With r²SCAN, we obtain for Mg2IrAg (space group P6_3/mmc, hexagonal) a crystal density of 8.25 g cm⁻³, an energy above the lowest-energy combination of other phases of 393 meV/atom, a cohesive energy of 3.27 eV/atom and an electronic DOS g(EF) of 0.31 per eV per atom.
With PBEsol, we obtain for ScGaSi (space group Cmcm, orthorhombic) an enthalpy of formation of -0.59 eV/atom.
With r²SCAN, we obtain for Co3Mn3Ge2Te4 (space group P-6m2, hexagonal) an average volume per atom of 20.9 Å³ per atom.
With r²SCAN, we obtain for Cs2Ag2Cu2TaVTe8 (space group P1, triclinic) a high-frequency dielectric constant ε∞ (r2SCAN) of 7.13.
Calculations on (OF2)(PF5) (space group P2_1, monoclinic) with HSE06 yield a calculated Eg of 5.92 eV.
Calculations on the (110) surface of AlP (space group Iba2) with r²SCAN yield a surface energy of 0.78 J/m^2.
With r2SCAN+rVV10, we obtain for CdGe2Se2 (space group P-3m1, trigonal) a crystal density of 5.56 g cm⁻³, an energy above the lowest-energy combination of other phases of 33 meV/atom, a cohesive energy of 3.32 eV/atom and an electronic DOS g(EF) of 0.03 per eV per atom.
Calculations on Cs3MnO4 (space group Pnma) with r2SCAN+U (remark: the magnetic order is undecided) yield a maximum on-site magnetic moment of 1.56 μ_B, a net magnetization of 0.00 T and an E(lowest non-FM order) − E(FM) of 0.0 meV per magnetic atom.
Calculations on Na2HoF5 (space group C222, orthorhombic) with r²SCAN yield an average volume per atom of 14.1 Å³ per atom.
With HSE06, we obtain for In2GeTe (space group I-42d) a calculated lowest direct bandgap of 0.50 eV.
Calculations on tin selenide (space group Ama2, orthorhombic) with HSE06 yield a total magnetic moment per atom of 0.00 Bohr magnetons per atom.
Calculations on platinum diphosphide(01-15) (space group R-3m, rhombohedral) with r2SCAN+D4 yield a surface energy of 1.31 J/m^2.